Computed values

[DFT-PBEsol] RhPd5 (space group P4/mmm), -3% biaxial strain in the (100) plane: computed VBM–CBM gap = 0.0 eV
[CAM-B3LYP] K5CuSb2 (space group R-3m): computed VBM–CBM gap = 3.8 eV
[DFT (LDA)] MoCo (space group P4/mmm), -2% isotropic strain within the (001) plane: computed VBM–CBM gap = 0.0 eV
[PBEsol+DMFT] Mn4Ru2Al3Ga3 (space group I4/mmm): computed VBM–CBM gap = 0.0 eV
[HSE06+D3(BJ)] Lu2PbI2 (space group R-3m): computed VBM–CBM gap = 0.3 eV
[HISS+SOC] γ′-Pt3Al, -1.6% isotropic strain within the (110) plane: computed VBM–CBM gap = 0.0 eV
[DD-RSH-CAM] disodium disulfide (NaS) (space group P-6m2): computed VBM–CBM gap = 3.0 eV
[rev-vdW-DF2] MgInCl3 (space group Pm-3m): computed VBM–CBM gap = 3.5 eV
[DFT-HSE06] hafnium titanate (HfTiO4) (space group I41md), [001] axis strained uniaxially by +3.6%: computed VBM–CBM gap = 3.9 eV; vs measured: HfTiO4 (orthorhombic, Pbcn): optical gap 3.42 eV (film, annealed, indirect allowed transition, XPS Hf:Ti 0.38:0.62, optical absorption)
[DFT-r2SCAN] Ga4AlP2BiSb2 (space group Cm): computed VBM–CBM gap = 0.5 eV
[DFT-HSE06] HgS (space group Fm-3m), on the lattice of PbS: computed VBM–CBM gap = 0.0 eV; vs measured: unstrained HgS (phase not stated): band gap 2.0 eV (pigment vermilion)
[SOGGA11-X] CdHg2ZnTeS3 (space group Cm): computed VBM–CBM gap = 2.1 eV
[DFT-r2SCAN] Ag2TeI4 (space group I4/m), -0.8% biaxial strain in the (100) plane: computed VBM–CBM gap = 1.7 eV
[DFT-HSE06] Ti3CN2 (space group Immm): computed VBM–CBM gap = 0.0 eV
[r2SCAN+D3(BJ)] LiYTeSe (space group R3m): computed VBM–CBM gap = 1.4 eV
[TASK] InAl5As3Sb3 (space group P3m1), -0.5% isotropic strain within the (11-20) plane: computed VBM–CBM gap = 1.6 eV